First-principles data

Task: estimate the DFT-r2SCAN result for a (010) slab of ordered In0.25Ga0.75As0.25P0.25Sb0.5 (No. 8) (10.5 Å film).
Answer: ionization energy 4.99 eV

Q: What does DFT (LDA) give for a (001) slab of Co2Fe (No. 139) (21.3 Å film)?
A: The net magnetic moment μ is 1.82 μB per atom.

Q: What does DFT-PBE give for a (001) slab of nickel(II) tungstate (No. 13) (9.9 Å film)?
A: The EA is 6.71 eV.

Task: estimate the RPBE result for a (001) film of Fe (about 7 Å thick).
Answer: electron work function 3.70 eV

Task: estimate the PET-OMAD-S (machine-learned potential) result for Se3Te5 (No. 139).
Answer: isotropic shear modulus μ (Hill approximation) 14.59 GPa, Young's modulus (Voigt–Reuss–Hill average) 40.62 GPa, maximum zone-centre vibrational frequency of the computational cell 151.8 cm-1, Poisson's ratio from the Hill-averaged bulk and shear moduli 0.392, longitudinal wave velocity of the polycrystalline aggregate 3.525 km s⁻¹ and polycrystalline transverse sound velocity 1.483 km s⁻¹

Task: estimate the SevenNet-l3i5 (machine-learned potential) result for the (010) surface of Hf2TiC3 (Immm) (4.5 Å film).
Answer: surface energy σ 1.74 J m-2

Q: What does DFT-r2SCAN give for a (100) slab of Cu2Sb2Sr (No. 129) (9.0 Å film)?
A: The D(E) averaged from about 0.2 eV below to about 0.2 eV above EF is 0.418 states/eV per atom.

Task: estimate the RPBE result for O10Ta3V (No. 6) (remark: doubtful: it includes the strain energy of another functional's geometry).
Answer: formation energy from the elements -2.47 eV per atom

Task: estimate the r2SCAN+D4 result for neutral interstitial nitrogen (N_i) in lithium nitrate (No. 167) (30-atom cell).
Answer: cell spin magnetic moment 1 μB and highest spin moment of any atom 0.193 μB

Task: estimate the DFT-PBEsol result for Cd substituting for Ga (3-fold site) in Ga2CS (R3m) (1 in 14) (remark: doubtful: the moment doesn't fit the electron count, so bands are partly filled on this k-mesh).
Answer: cell spin magnetic moment 0.552 μB and highest spin moment of any atom 0.055 μB

Q: What does DFT-PBE give for AgCrTe2 (R3m)?
A: The V/N is 26.5 Å³ per atom.

Q: What does DFT-PBE give for the (001) surface of rock-salt ZrN (Fm-3m) (4.6 Å film) (remark: doubtful: it includes the strain energy of another functional's geometry)?
A: The surface energy σ is 1.36 J m-2.